| crystal | space group | system | method | remark | result |
|---|---|---|---|---|---|
| alpha-AlF<sub>3</sub> (01-12), 5-fold coordinated site | - | top Al atom (originally bonded to 5 F) carrying 1 py (py = pyridine), 1.92 nm² supercell | r2SCAN+rVV10 | - | Al Bader charge 2.64 e; total Bader charge on the ligands 0.08 e; outward movement of the Al atom 0.27 Å; shortest bond distance from the Al atom to the surface 1.79 Å; remaining surface coordination of the Al atom, ligands excluded 5 |
| Mo(CO)6 adsorbed on Si-terminated tetragonal MoSi2(112) precovered with 15.7 Si per nm² | - | 1.65 nm² cell | RPBE//rev-vdW-DF2 | the same calculation in rev-vdW-DF2 missed its lab check on clean surfaces; the surface itself rearranges; the layer rearranges into a lower form than its reference; the search may have missed a lower arrangement of the layer; the layer is metastable | ΔE<sub>ads</sub> (negative for stable adsorption) -0.46 eV |
| Pt(MeCp)Me3 adsorbed on Si(111), with one H on each top Si atom | - | coverage 0.87 per nm², intact | ωB97M-V//r2SCAN+rVV10 | not checked against measurements | binding energy to the surface (negative if bound) -0.55 eV |
| gas-phase dissociative electron attachment e⁻ + GaCl2(NEt2) → GaCl2 + NEt2⁻ | - | - | r2SCAN-D4//ωB97X-D3(BJ) | not checked against measurements | thermochemical onset at 0 K 2.27 eV |
| layered hexagonal phase of GaN with a scandium cation fraction of 50%, constrained to stay flat | - | 0% biaxial strain relative to the wurtzite phase's (0001) plane, one Ga<sub>24</sub>Sc<sub>24</sub>N<sub>48</sub> SQS cell | r2SCAN+rVV10 | - | average volume per cation 23.29 Å^3; ratio of lattice constants c/a 1.389; in-plane film stress, averaged over the two in-plane directions (tensile > 0) -17.3 GPa |
| the aqueous cleavage of the Si-N bond of Si(NHSiH3)(NH2)2-NH2 (a cluster model of silicon nitride) by HF | - | 3 further explicit waters, etchant at 1 mol/L, associative path | r2SCAN-D4/SMD//B3LYP-D4 | this method missed its lab check; ωB97M-V's Si-N barriers are far below those from measured etch rates | ΔG‡(25 °C, largest rise from reactants or any earlier minimum) 19.7 kJ mol⁻¹; log10(k<sub>Eyring</sub>/s⁻¹) per bond at 25 °C with 1 mol/L etchant 9.3 |
| uncovered (110) face of molybdenum | - | O atom (bonded to H and C, and to 2 Mo of the surface) of intact adsorbed hexafluoroacetylacetone (enol), surface concentration Γ = 0.89 nm⁻² | RPBE ΔSCF on r2SCAN+rVV10 geometries | its lab check passed, but had no case like this | O 1s binding energy (referenced to the Fermi level, calibrated to one measured line) 533.82 eV |
| α-cristobalite SiO<sub>2</sub>(101) slab terminated with chlorine at 4.9 atoms/nm² | - | reaction BuSH → SBu* + H* (by S-H scission, opening one of the surface's Si-O bonds; BuSH = butanethiol), 1.63 nm² supercell, gas pressure 10 Pa | transition-state theory on ωB97M-V//r2SCAN+rVV10 | r2SCAN+rVV10 missed its lab check on sticking probabilities; a lower path may exist; the product can fall back, so it assumes a further step that takes 1 s; with estimated vibrations | log10(r<sub>net</sub> / s⁻¹) per site at 150 °C, competing reactions neglected -26.1; log10(r<sub>net</sub> / s⁻¹) per site at 250 °C, competing reactions neglected -23.8; log10(r<sub>net</sub> / s⁻¹) per site at 350 °C, competing reactions neglected -22.3; log10(r<sub>net</sub> / s⁻¹) per site at 450 °C, competing reactions neglected -21.2 |
| the gas-phase dissociative ionization e⁻ + CH2NMe2 → CH3N(CH)CH3⁺ + H + 2 e⁻ | - | parent molecule: dimethylaminomethyl radical | PBE0-D3(BJ)//ωB97X-D3(BJ) | not checked against measurements | thermochemical onset at 0 K 10.46 eV |
| dissociation of adsorbed IrF into adsorbed Ir and F on Ir(211) | - | - | rev-vdW-DF2 | this method puts whole depositions too far uphill | Δ<sub>r</sub>E for separately adsorbed species 0.41 eV |
| amorphous phase of In-Ga-Zn-O with 4:1:1 cation stoichiometry | - | O atom (bonded to 1 In, 2 Ga and 1 Zn at 1.88 to 2.49 Å), defect-free quenched configuration #2 | LAK on r2SCAN geometries | such values missed their lab check; a learned potential made the glass | ¹⁷O quadrupolar coupling constant C_Q 4.31 MHz |
| hafnium zirconate (HfZrO<sub>4</sub>) | P-1 | aluminum on the hafnium site, ordered phase of the alloy, optimal growth conditions for incorporation, chemical potentials of -6.62 eV (Al) and -9.21 eV (Hf) relative to their elemental references | r2SCAN with HSE06 band edges | not checked against measurements | E<sub>f</sub>(q = +1, E<sub>F</sub> = E<sub>VBM</sub>) 1.71 eV; E<sub>f</sub>(q = -1, E<sub>F</sub> = E<sub>VBM</sub>) 3.79 eV; defect formation energy at mid-gap 1.10 eV |
| am-InGaZnO<sub>4</sub> | - | O atom (neighbours Ga at 1.92 Å (which has 4 O), Zn at 1.97 Å (4 O), In at 2.13 Å (5 O), Zn at 2.25 Å (5 O); 2.48 Å from the defect) at an O vacancy (charge 0; the missing O was bonded to 3 In and 1 Ga; nearest metals Ga at 1.8 Å, In at 2.0 Å, In at 2.3 Å, In at 2.6 Å and Ga at 3.6 Å), 1 eV smearing, energy calibration from the experimental ZnO peak position | r2SCAN with a full core hole | such values missed their lab check; a learned potential made the glass; it may ionize in a larger cell | O K-edge XANES onset energy at σ = 0.25 Mb 531.58 eV; E<sub>centroid</sub> (O K-edge XAS, 528–548 eV) 538.65 eV; O K-edge XAS peak position (1st of 3 peaks) 532.7 eV; position of the 2nd of 3 oxygen K-edge absorption peaks 534.4 eV; energy of the 3rd of 3 peaks in the O K-edge XAS spectrum 540.3 eV |
| one Kr atom on free-standing graphene with a ten-atom hole (two fused rings) whose 8 rim atoms each carry one H | - | - | RPBE-D3(0) on r2SCAN+rVV10 geometries | r2SCAN+rVV10 missed its lab check on the few such cases measured; partly strain, at r2SCAN+rVV10's lattice constant | energy at the top of the permeation barrier, measured from the gas-phase level 0.11 eV; activation barrier E<sub>a</sub> for the physisorbed species to penetrate the sheet 0.25 eV |
| N_O in amorphous In-Zn oxide (In:Zn = 1:1) | - | charge +1, as N bonded to an O, with O bonded to Zn at 1.97 Å, In at 2.26 Å, Zn at 2.48 Å, and N bonded to Zn at 1.89 Å, Zn at 1.99 Å, In at 2.12 Å | r2SCAN meta-GGA | a learned potential made the glass | O–N bond length 1.516 Å; highest harmonic wavenumber of the defect with the host atoms frozen 754 1/cm; Bader charge on that O atom -0.87 e; Bader charge on that N atom -0.87 e |
| the reaction Al(CH3CH(CH2)CH3)2(Cp)* → Al(CH3CH(CH2)CH3)(Cp)* + CH3CH(CH2)CH3* on Al-terminated θ-CuAl2(001) | - | - | harmonic transition-state theory on RPBE//rev-vdW-DF2 | the reactant is unbound in this method, so this means little | log10 k<sub>f</sub>(200 °C) in s⁻¹ 10.4; log10 k<sub>f</sub>(300 °C) in s⁻¹ 10.9; log10 k<sub>f</sub>(400 °C) in s⁻¹ 11.3 |
| the reaction CH3CH2CH2C* → CH3CH2CHC* + H* on Ru(10-15) | - | - | optB88-vdW//rev-vdW-DF2 | not checked against measurements | Δ<sub>r</sub>E for separately adsorbed species -0.31 eV |
| gas-phase reaction Ta(NtBu)(NEt2)3 → Ta(NtBu)H(NEt2)2 + EtN=CHMe | - | - | ωB97M-V//PBE0-D3(BJ) | not checked against measurements | ΔH‡ (298 K), one step 166.2 kJ mol⁻¹; ΔG^‡ for one step at 298 K, 1 bar 172 kJ mol⁻¹; ΔG^‡ for one step at 500 K, 1 bar 175 kJ mol⁻¹; ΔG^‡ for one step at 700 K, 1 bar 176 kJ mol⁻¹ |
| adsorbate-free α-Al<sub>2</sub>O<sub>3</sub>(0001) | - | ordered monolayer of the phosphonic acid C12H27O3P (R-PO(OH)2 → RPO3H* + H*, R = dodecyl, H* on a surface anion), 1-molecule cell, 2.56 molecules/nm² | BEEF-vdW on rev-vdW-DF2 geometries | this kind of calculation missed its lab check; such changes were mostly too negative; protons moved, so the layer isn't quite the equation's product; includes a rearrangement of the surface | surface-dipole contribution to the work function change on coating (vacuum-level step, no band bending) -0.26 eV |
| amorphous phase of In-Ga-Zn-O with 2:3:1 cation stoichiometry | - | O atom (bonded to 2 In and 2 Ga; 2.74 Å from the defect) at interstitial H (charge +1; as a hydroxyl; nearest metals Ga at 2.4 Å, In at 2.6 Å, In at 2.9 Å, Zn at 3.0 Å and Ga at 3.1 Å) | r2SCAN meta-GGA | such values missed their lab check; a learned potential made the glass; includes a lasting rearrangement of the glass | ¹⁷O quadrupolar coupling constant C_Q 2.45 MHz; electric field gradient asymmetry parameter 0.77 |
| V_O–H complex near the a-HfO<sub>2</sub>/a-InGa<sub>3</sub>Zn<sub>2</sub>O<sub>8</sub> interface | - | 2.0 Å into the a-HfO<sub>2</sub> from interface 1 | r2SCAN meta-GGA | one site in one model; shallow levels aren't counted; the passivant doesn't stay bonded at the defect; includes a wider rearrangement of the stack | most stable charge state over the full E<sub>F</sub> range of the a-InGa<sub>3</sub>Zn<sub>2</sub>O<sub>8</sub> bandgap 3 e |
| HfCp(NMe2)3 adsorbed on bare Co(0001) | - | non-dissociative adsorption, θ = 0.68 nm⁻² | vdW-DF2 | the same calculation in r2SCAN+rVV10 missed its lab check | binding energy to the surface (negative if bound) -0.70 eV |
| isolated GaN(0001) slab of 10 cation planes built from the P6_3mc wurtzite phase | - | cell: 2×2, cell area: 35 Å², adsorbates per cell: 3 × (F⁻ on positive face + H⁺ on negative face) | r2SCAN+rVV10 | not checked against measurements | average bond length in cation layer 7 from the positive polar surface 1.948 Å; average bond length in cation layer 8 from the positive polar surface 1.948 Å; average bond length in cation layer 9 from the positive polar surface 1.949 Å; average bond length in cation layer 10 from the positive polar surface 1.937 Å |
| w-AlN:Lu with Lu at 4.17% of cation sites | - | 0 GPa, one Al<sub>46</sub>Lu<sub>2</sub>N<sub>48</sub> quasirandom supercell, spatially uniform +P to −P switching through P6_3/mmc | r2SCAN+rVV10 | - | mean anion displacement relative to the cations 1.174 Å; effective charge of an anion over its travel -2.97 e |